We ran DFT-PBE on AlGaIn2N4 (P3m1) and found that its bulk modulus B_0 is 145 GPa.
When CuTa2 (P4/mmm) is calculated with DFT-PBE, the bulk modulus B_0 is 163 GPa.